Simulation summary

Q: What does r2SCAN+rVV10 give for a free-standing (010) film of 6 cation layers cut from polar orthorhombic (Pca21) Hf0.5Zr0.5O2 (polar axis c, Hf and Zr in alternate planes, at +1.5% biaxial strain, bare) (remark: not checked against measurements; it may have no barrier to the lower form; only metastable)?
A: The surface stress σ_s parallel to the 5.14 Å side of the cell (+ tensile, − compressive) is -2.62 N/m, the transverse surface stress (90° to the 5.14 Å cell axis, tensile > 0) is 1.00 N/m and the surface shear stress magnitude along the 5.14 Å cell vector is 0.05 N/m.